{"formula": "amorphous Si0.63Al0.15Sr0.12Li0.1O1.655", "xc": "r²SCAN+rVV10", "remark": "a learned potential made the glass", "harmonic heat capacity (500 K) [J/(g K)]": 0.901, "harmonic heat capacity (600 K) [J/(g K)]": 0.954}